DFT-HSE06 gives RbKLaYO4 (P2/m) a density of 4.847 g/cm^3, a mean nearest-neighbor separation of 2.478 Å, a unit-cell edge length a of 6.234 Å, a unit cell dimension b of 3.589 Å, a c lattice constant of 6.699 Å and a β angle of the conventional unit cell of 107.9 °. DFT-PBEsol gives Ti<sub>6</sub>ZnTe<sub>2</sub> (P-62m, No. 189) a c<sub>44</sub> of 55.13 GPa, a VRH Poisson's ratio of 0.316, a longitudinal wave velocity of the polycrystalline aggregate of 5.479 km s⁻¹, a polycrystalline transverse sound velocity of 2.843 km s⁻¹ and a θ<sub>D</sub> from elastic constants of 365.4 K. DFT (LDA) gives AgPd<sub>2</sub>Sn (P4/mmm, No. 123) a computed band-gap energy of 0.00 eV. DFT-r2SCAN predicts that SrAlAuS<sub>3</sub> (Cmcm, No. 63) has a direction-averaged hole mass m<sub>h</sub> (harmonic mean) of 0.878 m_e. DFT (LDA) predicts that WMo<sub>2</sub>Se<sub>2</sub>Te<sub>4</sub> (P3m1, No. 156) (+2% (0001) biaxial strain) has a computed band-gap energy of 0.38 eV. MACE-MPA-0 (machine-learned potential) predicts that TiAlCo4 (F-43m) has a bulk modulus of 193 GPa. revPBE0 predicts that Ga2AlNP2 (Imm2) (-3% biaxial strain in the (001) plane, other dimensions held) has a computed band-gap energy of 1.76 eV. DFT (LDA) predicts that ZrAgInAl (Pmmm, No. 47) has a ΔH<sub>f</sub> of -0.37 eV/atom. OFR2 gives Pt<sub>3</sub>Mg<sub>2</sub>Cu (P-3m1, No. 164) a computed band-gap energy of 0.00 eV. DFT-PBEsol predicts that ScGa3Al2N6 (P-4m2) (remark: doubtful) has a direction-averaged hole mass m<sub>h</sub> (harmonic mean) of 0.778 m_e. BLYP gives infinite-layer barium cuprate a D(E) averaged from about 0.2 eV below to about 0.2 eV above E<sub>F</sub> of 0.304 states/eV per atom and an average Fermi velocity of 4.504 10⁵ m/s. HSE12s gives Sr<sub>2</sub>GeSe<sub>3</sub> (P-3m1, No. 164) a computed direct gap E<sub>g</sub>,dir of 2.229 eV. r2SCAN+SOC predicts that orthorhombic Cu₂HgSnTe₂Se₂ (Fmm2, No. 42) has a V/N of 27.4 A^3/atom. rVV10 predicts that SnGe<sub>3</sub>SeTe<sub>3</sub> (Pm, No. 6) (-1.5% (001) biaxial strain) (remark: without LO-TO splitting) has a highest-frequency Γ mode without LO–TO splitting of 191 cm^-1. DFT-PBEsol predicts that Sr<sub>4</sub>CdS<sub>5</sub> (I4/mmm, No. 139) has a CBM effective mass of 0.32 m_e. DFT-HSE06 gives ZrHfSn (P4/nmm, No. 129) (remark: doubtful: it includes the strain energy of another functional's geometry) a ΔH<sub>f</sub> of -0.45 eV/atom.